Simulation summary

r2SCAN run on Ga₂O₃ with an amorphous structure, O atom (neighbours Ga at 1.91 Å (which has 5 O), Ga at 1.92 Å (4 O), Ga at 1.96 Å (4 O); 2.16 Å from the defect) at an O vacancy (charge +2; the missing O was bonded to 3 Ga; nearest metals Ga at 1.9 Å, Ga at 2.4 Å, Ga at 2.7 Å, Ga at 3.0 Å and Ga at 3.2 Å) (remark: such values missed their lab check; a learned potential made the glass) finished: quadrupole coupling C_Q of ¹⁷O = 6.74 MHz, field-gradient asymmetry η = 0.38
HSE06 on r2SCAN geometries run on non-crystalline In-Ga oxide of metal composition In:Ga = 1:5, O atom (bonded to 3 Ga at 1.88 to 1.93 Å), defect-free, quenched sample 5 (remark: such values missed their lab check; a learned potential made the glass) finished: quadrupole coupling C_Q of ¹⁷O = 6.96 MHz
HSE06 on r2SCAN geometries run on non-crystalline Ga-Zn oxide of metal composition Ga:Zn = 1:5, O atom (bonded to 1 Ga and 2 Zn at 1.81 to 1.99 Å), defect-free, quenched sample 6 (remark: such values missed their lab check; a learned potential made the glass) finished: quadrupole coupling C_Q of ¹⁷O = 5.46 MHz
LAK on r2SCAN geometries run on amorphous In-Ga-Zn oxide (In:Ga:Zn = 3:1:2), O atom (bonded to 1 In, 1 Ga and 1 Zn; 1.72 Å from the defect) at an O vacancy holding two H (charge +2; as one H on metal and a hydroxyl; the missing O was bonded to 1 In and 2 Zn; nearest metals Zn at 1.9 Å, Zn at 2.0 Å, In at 2.1 Å, In at 3.3 Å and Ga at 3.4 Å) (remark: such values missed their lab check; a learned potential made the glass; the sign means little, as η is near 1) finished: quadrupole coupling C_Q of ¹⁷O = 3.88 MHz
HSE06 on r2SCAN geometries run on a-In–Ga–Zn–O with cation ratio In:Ga:Zn = 4:1:1, O atom (bonded to 3 In and 1 Zn; 3.18 Å from the defect) at interstitial H (charge -1; as a hydroxyl; nearest metals In at 2.6 Å, In at 2.7 Å, In at 2.7 Å, In at 3.0 Å and In at 3.1 Å) (remark: such values missed their lab check; a learned potential made the glass; it may ionize in a larger cell; metals trap two of the electrons, and in HSE06 such forms are almost never as stable as charge +1) finished: quadrupole coupling C_Q of ¹⁷O = 2.61 MHz
r2SCAN run on non-crystalline In-Ga oxide of metal composition In:Ga = 3:1, O atom (bonded to 2 In and 1 Ga at 1.84 to 2.14 Å), defect-free, quenched sample 8 (remark: such values missed their lab check; a learned potential made the glass) finished: quadrupole coupling C_Q of ¹⁷O = 6.20 MHz, field-gradient asymmetry η = 0.50
HSE06 on r2SCAN geometries run on non-crystalline In-Ga oxide of metal composition In:Ga = 1:2, O atom (bonded to 3 Ga at 1.82 to 1.99 Å), defect-free, quenched sample 4 (remark: such values missed their lab check; a learned potential made the glass) finished: quadrupole coupling C_Q of ¹⁷O = 5.60 MHz
HSE06 on r2SCAN geometries run on a-In–Ga–Zn–O with cation ratio In:Ga:Zn = 3:1:1, O atom (bonded to 1 Ga and 2 Zn; 3.15 Å from the defect) at an O vacancy holding one H (charge +1; as H on metal; the missing O was bonded to 2 In and 2 Zn; nearest metals Zn at 1.9 Å, Zn at 1.9 Å, In at 2.1 Å, In at 2.5 Å and Zn at 3.7 Å) (remark: such values missed their lab check; a learned potential made the glass) finished: quadrupole coupling C_Q of ¹⁷O = 5.41 MHz